Simulation summary

When gaseous PH2Me (name: methylphosphine) is calculated with ωB97X-D3(BJ), the P partial atomic charge (Hirshfeld) is 0.04 e, the Hirshfeld charge of each terminal hydrogen attached directly to the central phosphorus is -0.01 e and the Hirshfeld partial charge on the methyl (Me) ligand is -0.02 e.
When gaseous P(OMe)2⁻ (singlet, anion of: dimethoxophosphorus) is calculated with ωB97X-D3(BJ), the P partial atomic charge (Hirshfeld) is -0.32 e and the Hirshfeld partial charge of each methoxide ligand is -0.34 e.
We ran ωB97X-D3(BJ) on gaseous PH2Et (name: ethylphosphine) and found that its P partial atomic charge (Hirshfeld) is 0.04 e, its Hirshfeld charge of each terminal hydrogen attached directly to the central phosphorus is -0.01 e and its ethyl group Hirshfeld charge q(Et) is -0.03 e.
When gaseous PO2⁺ (singlet, cation of: phosphorus dioxide) is calculated with ωB97X-D3(BJ), the P partial atomic charge (Hirshfeld) is 1.11 e and the Hirshfeld net atomic charge on each oxygen is -0.06 e.
When gaseous POF3⁻ (doublet, anion of: phosphoryl fluoride) is calculated with ωB97X-D3(BJ), the P partial atomic charge (Hirshfeld) is 0.26 e, the O partial atomic charge (Hirshfeld) is -0.50 e, the lowest F Hirshfeld atomic charge is -0.28 e, the maximum F partial atomic charge (Hirshfeld) is -0.20 e, the Hirshfeld spin population ρ_spin(P) is 0.57 and the Hirshfeld spin population ρ_spin(O) is 0.09.
When gaseous PH(NMe2)⁻ (singlet, anion of: (dimethylamido)hydridophosphorus) is calculated with ωB97X-D3(BJ), the P partial atomic charge (Hirshfeld) is -0.49 e, the Hirshfeld atomic charge of the terminal H on the P centre is -0.10 e and the q_Hirshfeld(NMe2) is -0.41 e.
We ran ωB97X-D3(BJ) on gaseous PH2(SH)⁻ (doublet, anion of: (sulfanyl)phosphine) and found that its P partial atomic charge (Hirshfeld) is -0.31 e, its Hirshfeld charge of each terminal hydrogen attached directly to the central phosphorus is -0.05 e, its Hirshfeld charge of the sulfanyl group is -0.59 e, its Hirshfeld spin population ρ_spin(P) is 0.62, its Hirshfeld spin population per terminal H on the central P is 0.02 and its Hirshfeld spin population on the sulfanyl ligand is 0.34.
When gaseous PCl5⁻ (doublet, anion of: phosphorus pentachloride) is calculated with ωB97X-D3(BJ), the P partial atomic charge (Hirshfeld) is 0.23 e, the lowest Cl Hirshfeld atomic charge is -0.28 e, the maximum Cl partial atomic charge (Hirshfeld) is -0.12 e, the Hirshfeld spin population ρ_spin(P) is 0.33, the lowest spin population on an individual chlorine atom from Hirshfeld analysis is 0.00 and the highest Hirshfeld atomic spin density on any Cl atom is 0.17.